* hexagonal In2CuZr6 (space group P-62m, #189): r2SCAN volume-specific absorption cross-section σ_abs/V of a small sphere in H₂O (400–700 nm) 17 μm²/μm³, volume-specific absorption cross-section σ_abs/V of a small sphere in H₂O (700–1350 nm) 5.2 μm²/μm³
* orthorhombic Pd2IrMg3 (space group Cmmm, #65): r2SCAN volume-specific absorption cross-section σ_abs/V of a small sphere in H₂O (400–700 nm) 21 μm²/μm³, volume-specific absorption cross-section σ_abs/V of a small sphere in H₂O (700–1350 nm) 5.0 μm²/μm³
* monoclinic CuMgSr (space group C2/m, #12): r2SCAN volume-specific absorption cross-section σ_abs/V of a small sphere in H₂O (400–700 nm) 34 μm²/μm³, volume-specific absorption cross-section σ_abs/V of a small sphere in H₂O (700–1350 nm) 5.4 μm²/μm³
* hexagonal TiInSe2 (space group P-6m2, #187): r2SCAN volume-specific absorption cross-section σ_abs/V of a small sphere in H₂O (400–700 nm) 20 μm²/μm³, volume-specific absorption cross-section σ_abs/V of a small sphere in H₂O (700–1350 nm) 8.9 μm²/μm³
* orthorhombic BiSnBa (space group Cmcm, #63): r2SCAN+rVV10 volume-specific absorption cross-section σ_abs/V of a small sphere in H₂O (400–700 nm) 14 μm²/μm³, volume-specific absorption cross-section σ_abs/V of a small sphere in H₂O (700–1350 nm) 3.8 μm²/μm³
* orthorhombic Bi2Sr4N (space group Cmmm, #65): r2SCAN+rVV10 volume-specific absorption cross-section σ_abs/V of a small sphere in H₂O (400–700 nm) 8.3 μm²/μm³, volume-specific absorption cross-section σ_abs/V of a small sphere in H₂O (700–1350 nm) 9.4 μm²/μm³
* Cu3Si2 (space group R-3m): r2SCAN volume-specific absorption cross-section σ_abs/V of a small sphere in H₂O (400–700 nm) 9.3 μm²/μm³, volume-specific absorption cross-section σ_abs/V of a small sphere in H₂O (700–1350 nm) 3.2 μm²/μm³
* rhombohedral Au2RhCa4 (space group R-3m, #166): r2SCAN volume-specific absorption cross-section σ_abs/V of a small sphere in H₂O (400–700 nm) 41 μm²/μm³, volume-specific absorption cross-section σ_abs/V of a small sphere in H₂O (700–1350 nm) 6.8 μm²/μm³
* tetragonal Al3MgLa (space group I-4m2, #119): r2SCAN volume-specific absorption cross-section σ_abs/V of a small sphere in H₂O (400–700 nm) 11 μm²/μm³, volume-specific absorption cross-section σ_abs/V of a small sphere in H₂O (700–1350 nm) 4.3 μm²/μm³
* tetragonal BiAu2BaSb (space group P4/nmm, #129): r2SCAN+rVV10 volume-specific absorption cross-section σ_abs/V of a small sphere in H₂O (400–700 nm) 16 μm²/μm³, volume-specific absorption cross-section σ_abs/V of a small sphere in H₂O (700–1350 nm) 6.7 μm²/μm³
* cubic GaZnIrNi (space group F-43m, #216): r2SCAN volume-specific absorption cross-section σ_abs/V of a small sphere in H₂O (400–700 nm) 19 μm²/μm³, volume-specific absorption cross-section σ_abs/V of a small sphere in H₂O (700–1350 nm) 6.5 μm²/μm³
* tetragonal Zn2AgPt (space group P4/mmm, #123): r2SCAN volume-specific absorption cross-section σ_abs/V of a small sphere in H₂O (400–700 nm) 22 μm²/μm³, volume-specific absorption cross-section σ_abs/V of a small sphere in H₂O (700–1350 nm) 4.3 μm²/μm³
* Sc4SnS2 (space group Cmcm): r2SCAN volume-specific absorption cross-section σ_abs/V of a small sphere in H₂O (400–700 nm) 21 μm²/μm³, volume-specific absorption cross-section σ_abs/V of a small sphere in H₂O (700–1350 nm) 8.0 μm²/μm³
* Mg5Au2Sn2 (space group Cmce): r2SCAN volume-specific absorption cross-section σ_abs/V of a small sphere in H₂O (400–700 nm) 9.9 μm²/μm³, volume-specific absorption cross-section σ_abs/V of a small sphere in H₂O (700–1350 nm) 2.6 μm²/μm³
* tetragonal Ga3Cu4La2Ge (space group P-4m2, #115): r2SCAN volume-specific absorption cross-section σ_abs/V of a small sphere in H₂O (400–700 nm) 21 μm²/μm³, volume-specific absorption cross-section σ_abs/V of a small sphere in H₂O (700–1350 nm) 5.8 μm²/μm³
* orthorhombic In4Sr (space group Cmcm, #63): r2SCAN volume-specific absorption cross-section σ_abs/V of a small sphere in H₂O (400–700 nm) 13 μm²/μm³, volume-specific absorption cross-section σ_abs/V of a small sphere in H₂O (700–1350 nm) 2.6 μm²/μm³
* rhombohedral As4Te3 (space group R-3m, #166): r2SCAN+rVV10 volume-specific absorption cross-section σ_abs/V of a small sphere in H₂O (400–700 nm) 5.9 μm²/μm³, volume-specific absorption cross-section σ_abs/V of a small sphere in H₂O (700–1350 nm) 1.6 μm²/μm³
* orthorhombic RuSc2B6 (space group Pbam, #55): r2SCAN volume-specific absorption cross-section σ_abs/V of a small sphere in H₂O (400–700 nm) 11 μm²/μm³, volume-specific absorption cross-section σ_abs/V of a small sphere in H₂O (700–1350 nm) 3.4 μm²/μm³
* monoclinic Al3Mg3Sc2 (space group Pm, #6): r2SCAN volume-specific absorption cross-section σ_abs/V of a small sphere in H₂O (400–700 nm) 15 μm²/μm³, volume-specific absorption cross-section σ_abs/V of a small sphere in H₂O (700–1350 nm) 4.7 μm²/μm³
* orthorhombic WVNb (space group Imma, #74): r2SCAN volume-specific absorption cross-section σ_abs/V of a small sphere in H₂O (400–700 nm) 8.9 μm²/μm³, volume-specific absorption cross-section σ_abs/V of a small sphere in H₂O (700–1350 nm) 2.8 μm²/μm³
* UNiC2 (space group P4/nmm): r2SCAN volume-specific absorption cross-section σ_abs/V of a small sphere in H₂O (400–700 nm) 14 μm²/μm³, volume-specific absorption cross-section σ_abs/V of a small sphere in H₂O (700–1350 nm) 4.1 μm²/μm³
* orthorhombic SnIr2Y6 (space group Immm, #71): r2SCAN volume-specific absorption cross-section σ_abs/V of a small sphere in H₂O (400–700 nm) 17 μm²/μm³, volume-specific absorption cross-section σ_abs/V of a small sphere in H₂O (700–1350 nm) 5.5 μm²/μm³
* monoclinic Sn2LiSbTe4 (space group P2/m, #10): r2SCAN+rVV10 volume-specific absorption cross-section σ_abs/V of a small sphere in H₂O (400–700 nm) 15 μm²/μm³, volume-specific absorption cross-section σ_abs/V of a small sphere in H₂O (700–1350 nm) 2.9 μm²/μm³
* tetragonal In3Pd12Nb (space group P4/mmm, #123): r2SCAN volume-specific absorption cross-section σ_abs/V of a small sphere in H₂O (400–700 nm) 13 μm²/μm³, volume-specific absorption cross-section σ_abs/V of a small sphere in H₂O (700–1350 nm) 3.0 μm²/μm³